First-principles data

Compound	System	Theory	Summed spin population Σρ(Mg) [electrons]	Summed spin population Σρ(N) [electrons]	Summed spin population Σρ(O) [electrons]
MgO	N_O, q = +1, S = 1, approximate D3d symmetry	DD-PBE0 on HSE06 geometries	0.06	1.58	0.36